Calculated properties

At the DFT-PBEsol level, a neutral Mo antisite on the Ti site (MoTi) in TiMoCo6 [Pmm2] (cell size N_atoms = 32) shows a mean density of states in a window of roughly ±0.4 eV centred on E_F of 1.212 states/eV per atom, a degree of spin polarisation around E_F of -8.38 %, a total magnetic moment per cell of 8.949 Bohr magnetons and a largest on-site spin moment of 0.617 Bohr magnetons.

According to HISS, Zr substituting for Au in B11 TiAu [P4/nmm] (1 in 16) has a mean density of states in a window of roughly ±0.4 eV centred on E_F of 0.412 states/eV per atom.